Within r2SCAN+U, MgPaPuO6 in P-31c is found to have a Pu 5f orbital occupancy per atom of 4.6, a VBM-referenced center of mass of the occupied Pu 5f partial DOS of -1.68 eV, an O 2p orbital occupancy per atom of 4.7 and a VBM-referenced center of mass of the occupied O 2p partial DOS of -2.28 eV.
Within r2SCAN meta-GGA, CaNiIn in Pnma is found to have a Ni 3d orbital occupancy per atom of 9.0, a barycentre of the filled part of the Ni 3d band referenced to the Fermi energy of -1.37 eV, an In 5s orbital occupancy per atom of 1.4, a barycentre of the filled part of the In 5s band referenced to the Fermi energy of -5.66 eV, an In 5p orbital occupancy per atom of 2.7 and a barycentre of the filled part of the In 5p band referenced to the Fermi energy of -2.32 eV.
Within r2SCAN meta-GGA, orthorhombic Mg2ScPN4 in Pmn21 is found to have a Sc 3d orbital occupancy per atom of 1.4, a VBM-referenced center of mass of the occupied Sc 3d partial DOS of -2.34 eV, a P 3p orbital occupancy per atom of 1.2, a VBM-referenced center of mass of the occupied P 3p partial DOS of -4.79 eV, a N 2p orbital occupancy per atom of 4.6 and a VBM-referenced center of mass of the occupied N 2p partial DOS of -2.36 eV.
Within r2SCAN meta-GGA, rhombohedral MgNiGa6 in R-3m is found to have a Ni 3d orbital occupancy per atom of 8.8, a barycentre of the filled part of the Ni 3d band referenced to the Fermi energy of -2.74 eV, a Ga 4s orbital occupancy per atom of 1.2, a barycentre of the filled part of the Ga 4s band referenced to the Fermi energy of -6.13 eV, a Ga 4p orbital occupancy per atom of 2.1 and a barycentre of the filled part of the Ga 4p band referenced to the Fermi energy of -3.85 eV.
orthorhombic Ce3Mg2Pt3Ga in Amm2 was studied in r2SCAN meta-GGA, where its Ce 5d orbital occupancy per atom equals 2.4, its barycentre of the filled part of the Ce 5d band referenced to the Fermi energy equals -2.54 eV, its Ce 4f orbital occupancy per atom equals 1.2, its barycentre of the filled part of the Ce 4f band referenced to the Fermi energy equals -0.33 eV, its Pt 5d orbital occupancy per atom equals 9.0 and its barycentre of the filled part of the Pt 5d band referenced to the Fermi energy equals -3.58 eV.
Within r2SCAN meta-GGA, monoclinic Ti5Nb2Mo2 in C2/m is found to have a Ti 3d orbital occupancy per atom of 2.8, a barycentre of the filled part of the Ti 3d band referenced to the Fermi energy of -1.29 eV, a Nb 4d orbital occupancy per atom of 4.5, a barycentre of the filled part of the Nb 4d band referenced to the Fermi energy of -1.76 eV, a Mo 4d orbital occupancy per atom of 5.6 and a barycentre of the filled part of the Mo 4d band referenced to the Fermi energy of -1.75 eV.
Within r2SCAN meta-GGA, rhombohedral CaY2Au4Al in R-3m is found to have an Y 4d orbital occupancy per atom of 2.3, a barycentre of the filled part of the Y 4d band referenced to the Fermi energy of -2.78 eV, an Au 5d orbital occupancy per atom of 9.6, a barycentre of the filled part of the Au 5d band referenced to the Fermi energy of -4.99 eV, an Al 3p orbital occupancy per atom of 2.6 and a barycentre of the filled part of the Al 3p band referenced to the Fermi energy of -3.10 eV.
monoclinic Ir2Sn3 in C2/c was studied in r2SCAN meta-GGA, where its Ir 5d orbital occupancy per atom equals 8.2, its barycentre of the filled part of the Ir 5d band referenced to the Fermi energy equals -2.96 eV, its Sn 5s orbital occupancy per atom equals 1.5, its barycentre of the filled part of the Sn 5s band referenced to the Fermi energy equals -7.64 eV, its Sn 5p orbital occupancy per atom equals 2.4 and its barycentre of the filled part of the Sn 5p band referenced to the Fermi energy equals -3.52 eV.
Within r2SCAN meta-GGA, orthorhombic ScAgInSn in Pmmm is found to have a Sc 3d orbital occupancy per atom of 2.0, a barycentre of the filled part of the Sc 3d band referenced to the Fermi energy of -1.85 eV, an Ag 4d orbital occupancy per atom of 9.8, a barycentre of the filled part of the Ag 4d band referenced to the Fermi energy of -5.21 eV, an In 5s orbital occupancy per atom of 1.3 and a barycentre of the filled part of the In 5s band referenced to the Fermi energy of -5.84 eV.
Within r2SCAN meta-GGA, Tm6UO12 in R-3 is found to have an O 2p orbital occupancy per atom of 4.8 and a VBM-referenced center of mass of the occupied O 2p partial DOS of -1.82 eV.
ZnNi2AsO6 in P1 was studied in r2SCAN+U, where its Zn 3d orbital occupancy per atom equals 9.9, its VBM-referenced center of mass of the occupied Zn 3d partial DOS equals -4.83 eV, its Ni 3d orbital occupancy per atom equals 8.1, its VBM-referenced center of mass of the occupied Ni 3d partial DOS equals -3.12 eV, its As 4s orbital occupancy per atom equals 0.7 and its VBM-referenced center of mass of the occupied As 4s partial DOS equals -9.91 eV.
Within r2SCAN meta-GGA, tetragonal Li4NbO4 in I4/m is found to have a Nb 4d orbital occupancy per atom of 2.9, a barycentre of the filled part of the Nb 4d band referenced to the Fermi energy of -4.21 eV, an O 2p orbital occupancy per atom of 5.1 and a barycentre of the filled part of the O 2p band referenced to the Fermi energy of -3.54 eV.
tetragonal VNiZn2 in P4/mmm was studied in r2SCAN meta-GGA, where its V 3d orbital occupancy per atom equals 4.2, its barycentre of the filled part of the V 3d band referenced to the Fermi energy equals -1.43 eV, its Ni 3d orbital occupancy per atom equals 9.1, its barycentre of the filled part of the Ni 3d band referenced to the Fermi energy equals -1.67 eV, its Zn 3d orbital occupancy per atom equals 10 and its barycentre of the filled part of the Zn 3d band referenced to the Fermi energy equals -7.34 eV.
Within r2SCAN meta-GGA, ScIrAl in Pnma is found to have a Sc 3d orbital occupancy per atom of 1.8, a barycentre of the filled part of the Sc 3d band referenced to the Fermi energy of -2.15 eV, an Ir 5d orbital occupancy per atom of 8.2, a barycentre of the filled part of the Ir 5d band referenced to the Fermi energy of -2.91 eV, an Al 3p orbital occupancy per atom of 2.3 and a barycentre of the filled part of the Al 3p band referenced to the Fermi energy of -3.07 eV.
Within r2SCAN meta-GGA, CsGaH3 in P-1 is found to have a Cs 5p orbital occupancy per atom of 5.9, a VBM-referenced center of mass of the occupied Cs 5p partial DOS of -8.13 eV, a Ga 4s orbital occupancy per atom of 1.0, a VBM-referenced center of mass of the occupied Ga 4s partial DOS of -6.12 eV, a Ga 4p orbital occupancy per atom of 2.3 and a VBM-referenced center of mass of the occupied Ga 4p partial DOS of -1.57 eV.
Within r2SCAN+rVV10, monoclinic Ba2GeTe2Se2 in P21/m is found to have a Ba 5p orbital occupancy per atom of 6.0, a VBM-referenced center of mass of the occupied Ba 5p partial DOS of -12.98 eV, a Ge 4s orbital occupancy per atom of 1.3, a VBM-referenced center of mass of the occupied Ge 4s partial DOS of -9.47 eV, a Ge 4p orbital occupancy per atom of 2.4 and a Te 5s orbital occupancy per atom of 1.8.
Within r2SCAN meta-GGA, tetragonal MgAg3 in I4/mmm is found to have an Ag 4d orbital occupancy per atom of 9.9 and a barycentre of the filled part of the Ag 4d band referenced to the Fermi energy of -5.08 eV.
Within r2SCAN meta-GGA, BaMg5Si3 in Cmcm is found to have a Ba 5p orbital occupancy per atom of 6.0, a barycentre of the filled part of the Ba 5p band referenced to the Fermi energy of -14.19 eV, a Si 3p orbital occupancy per atom of 4.4 and a barycentre of the filled part of the Si 3p band referenced to the Fermi energy of -2.30 eV.
Within r2SCAN meta-GGA, NiCuSi in P21/m is found to have a Ni 3d orbital occupancy per atom of 8.9, a barycentre of the filled part of the Ni 3d band referenced to the Fermi energy of -2.65 eV, a Cu 3d orbital occupancy per atom of 9.7, a barycentre of the filled part of the Cu 3d band referenced to the Fermi energy of -3.85 eV, a Si 3p orbital occupancy per atom of 3.1 and a barycentre of the filled part of the Si 3p band referenced to the Fermi energy of -4.59 eV.
Within r2SCAN+U, rhombohedral Fe3Sb4O6F6 in R3m is found to have a Fe 3d orbital occupancy per atom of 6.1, a VBM-referenced center of mass of the occupied Fe 3d partial DOS of -3.34 eV, a Sb 5s orbital occupancy per atom of 1.5, a VBM-referenced center of mass of the occupied Sb 5s partial DOS of -7.64 eV, a Sb 5p orbital occupancy per atom of 1.5 and a VBM-referenced center of mass of the occupied Sb 5p partial DOS of -5.14 eV.
trigonal FeTiRuO6 in P-31c was studied in r2SCAN+U, where its Fe 3d orbital occupancy per atom equals 5.6, its VBM-referenced center of mass of the occupied Fe 3d partial DOS equals -6.38 eV, its Ti 3d orbital occupancy per atom equals 1.9, its VBM-referenced center of mass of the occupied Ti 3d partial DOS equals -3.99 eV, its Ru 4d orbital occupancy per atom equals 5.6 and its VBM-referenced center of mass of the occupied Ru 4d partial DOS equals -4.42 eV.
Within r2SCAN meta-GGA, rhombohedral Dy5Co2B6 in R-3m is found to have a Dy 5d orbital occupancy per atom of 2.1, a barycentre of the filled part of the Dy 5d band referenced to the Fermi energy of -1.90 eV, a Co 3d orbital occupancy per atom of 7.8, a barycentre of the filled part of the Co 3d band referenced to the Fermi energy of -2.05 eV, a B 2p orbital occupancy per atom of 2.5 and a barycentre of the filled part of the B 2p band referenced to the Fermi energy of -4.69 eV.
monoclinic La8Co3Ni2 in C2/m was studied in r2SCAN meta-GGA, where its Ni 3d orbital occupancy per atom equals 8.9 and its barycentre of the filled part of the Ni 3d band referenced to the Fermi energy equals -2.19 eV.
Within r2SCAN meta-GGA, hexagonal Mn4GaSnC2 in P-6m2 is found to have a Mn 3d orbital occupancy per atom of 5.6, a barycentre of the filled part of the Mn 3d band referenced to the Fermi energy of -3.02 eV, a Ga 4s orbital occupancy per atom of 1.2, a barycentre of the filled part of the Ga 4s band referenced to the Fermi energy of -6.74 eV, a Ga 4p orbital occupancy per atom of 2.3 and a barycentre of the filled part of the Ga 4p band referenced to the Fermi energy of -3.68 eV.
Within r2SCAN meta-GGA, tetragonal Sc4HfAu5 in P4/mmm is found to have a Sc 3d orbital occupancy per atom of 1.9, a barycentre of the filled part of the Sc 3d band referenced to the Fermi energy of -2.47 eV, a Hf 5d orbital occupancy per atom of 3.1, a barycentre of the filled part of the Hf 5d band referenced to the Fermi energy of -2.67 eV, an Au 5d orbital occupancy per atom of 9.6 and a barycentre of the filled part of the Au 5d band referenced to the Fermi energy of -5.27 eV.
tetragonal ZrMnAs2 in P4/nmm was studied in r2SCAN meta-GGA, where its Zr 4d orbital occupancy per atom equals 3.1, its barycentre of the filled part of the Zr 4d band referenced to the Fermi energy equals -3.21 eV, its Mn 3d orbital occupancy per atom equals 5.7, its barycentre of the filled part of the Mn 3d band referenced to the Fermi energy equals -2.49 eV, its As 4s orbital occupancy per atom equals 1.6 and its barycentre of the filled part of the As 4s band referenced to the Fermi energy equals -11.93 eV.
triclinic C8H10BLiO10 in P-1 was studied in r2SCAN+rVV10, where its O 2p orbital occupancy per atom equals 4.6 and its VBM-referenced center of mass of the occupied O 2p partial DOS equals -4.05 eV.
tetragonal Y2Ni4As3P in P-4m2 was studied in r2SCAN meta-GGA, where its Y 4d orbital occupancy per atom equals 2.2, its barycentre of the filled part of the Y 4d band referenced to the Fermi energy equals -3.40 eV, its Ni 3d orbital occupancy per atom equals 8.9, its barycentre of the filled part of the Ni 3d band referenced to the Fermi energy equals -2.40 eV, its As 4s orbital occupancy per atom equals 1.6 and its barycentre of the filled part of the As 4s band referenced to the Fermi energy equals -12.25 eV.
Within r2SCAN meta-GGA, tetragonal CaLa2CoSn in P4/mmm is found to have a Sn 5s orbital occupancy per atom of 1.5, a barycentre of the filled part of the Sn 5s band referenced to the Fermi energy of -6.58 eV, a Sn 5p orbital occupancy per atom of 3.4 and a barycentre of the filled part of the Sn 5p band referenced to the Fermi energy of -1.19 eV.
hexagonal HfTi4Sn in P6/mmm was studied in r2SCAN meta-GGA, where its Sn 5p orbital occupancy per atom equals 3.2 and its barycentre of the filled part of the Sn 5p band referenced to the Fermi energy equals -3.14 eV.
Within r2SCAN meta-GGA, Ca2RhGe in Amm2 is found to have a Rh 4d orbital occupancy per atom of 8.8, a barycentre of the filled part of the Rh 4d band referenced to the Fermi energy of -2.19 eV, a Ge 4s orbital occupancy per atom of 1.6, a barycentre of the filled part of the Ge 4s band referenced to the Fermi energy of -8.70 eV, a Ge 4p orbital occupancy per atom of 3.6 and a barycentre of the filled part of the Ge 4p band referenced to the Fermi energy of -2.53 eV.
tetragonal Fe2Rh4ZnGa in P4/mmm was studied in r2SCAN meta-GGA, where its Fe 3d orbital occupancy per atom equals 6.4, its barycentre of the filled part of the Fe 3d band referenced to the Fermi energy equals -3.94 eV, its Rh 4d orbital occupancy per atom equals 8.5, its barycentre of the filled part of the Rh 4d band referenced to the Fermi energy equals -2.86 eV, its Zn 3d orbital occupancy per atom equals 10 and its barycentre of the filled part of the Zn 3d band referenced to the Fermi energy equals -7.15 eV.